{"formula": "rhombohedral Pt3B2", "sg": "#167", "case": "(10-10) face, film thickness 6.8 Å", "xc": "r2SCAN", "work function [eV]": 5.31}
{"formula": "monoclinic RhCo3Ni2Al6", "sg": "#12", "case": "(001) face, film thickness 12.2 Å", "xc": "CHGNet 0.3.0 (machine-learned potential)", "surface formation energy [J m-2]": 1.15}
{"formula": "monoclinic Ba3YSb3", "sg": "#15", "case": "Y-site Hf (Hf_{Y}), substitution level 1/4", "xc": "r2SCAN", "lattice constant a [Å]": 10.69, "unit-cell parameter b [Å]": 13.59, "cell length c [Å]": 8.571, "doped-site bond distance d_avg, averaged over the 5 nearest neighbours [Å]": 2.969, "change in cell volume per atom [%]": -1.602}
{"formula": "β-Al2TiO5", "case": "Al-site Te (Te_{Al}), substitution level 1/12", "xc": "vdW-DF-cx", "total magnetization of the cell [μB]": 0.999, "maximum atom-resolved spin moment [μB]": 0.550}
{"formula": "monoclinic ordered PbS0.2Te0.8", "sg": "#12", "case": "(100) face, film thickness 12.9 Å", "xc": "LDA", "remark": "doubtful: it includes the strain energy of another functional's geometry", "surface formation energy [J m-2]": 0.47}
{"formula": "tetragonal Ti4RhPd", "sg": "#123", "case": "neutral missing Ti atom (v_{Ti}) (next to 1 Pd, 4 Rh and 9 Ti), simulation box of 54 atoms", "xc": "PBEsol", "DOS near EF (about ±0.4 eV) [states/eV per atom]": 0.819}
{"formula": "Rb6AlSb3", "sg": "P21/m", "xc": "r2SCAN", "lattice constant a [Å]": 10.70, "unit-cell parameter b [Å]": 6.271, "cell length c [Å]": 12.43}
{"formula": "hexagonal Hf2Ni12P7", "sg": "#174", "case": "Hf-site Zr (Zr_{Hf}) (18-fold site), substitution level 1/4", "xc": "r2SCAN+SOC", "remark": "doubtful: it includes the strain energy of another functional's geometry", "substitution energy [eV]": -0.47}
{"formula": "tetragonal K2CdSnS4", "sg": "#121", "case": "(001) face, film thickness 6.7 Å", "xc": "TASK", "E_vac − E_VBM [eV]": 6.44}
{"formula": "rhombohedral Mg2ScNbO6", "sg": "#146", "case": "O-site S (S_{O}) (site 1 of 2), substitution level 1/24", "xc": "PBEsol", "substitution energy [eV]": 4.37}
{"formula": "OsTlOCl4", "case": "O-site N (N_{O}) in a sheet, substitution level 1/4", "xc": "r2SCAN", "lattice constant a [Å]": 3.705, "unit-cell parameter b [Å]": 7.359, "thickness between the outermost atoms [Å]": 3.286, "doped-site bond distance d_avg, averaged over the 2 nearest neighbours [Å]": 1.771, "change in the in-plane area per atom [%]": 0.797}
{"formula": "elpasolite-type Cs2NaAlF6", "case": "(110) face, film thickness 12.1 Å", "xc": "BEEF-vdW", "E_vac − E_VBM [eV]": 7.21}
{"formula": "monoclinic B2PAs", "sg": "#8", "case": "neutral antisite As on the P sublattice (As_{P}), in-plane biaxial strain of +1.2%, (10-10) orientation (pseudocubic {211}), 36-atom simulation cell, elemental phases as reference", "xc": "HSE06", "remark": "doubtful: it includes the strain energy of another functional's geometry", "formation energy E_f [eV]": 0.58}
{"formula": "tetragonal Li2TlICl2", "sg": "#121", "xc": "HSE06", "V/N [Å³ per atom]": 27.4}
{"formula": "monoclinic NbTi5O12", "sg": "#12", "xc": "r2SCAN", "lattice constant a [Å]": 8.841, "unit-cell parameter b [Å]": 6.575, "cell length c [Å]": 7.188}
{"formula": "thortveitite-type In2Si2O7", "case": "In-site Se (Se_{In}), substitution level 1/6", "xc": "PET-OMat-S (machine-learned potential)", "substitution energy [eV]": 4.86}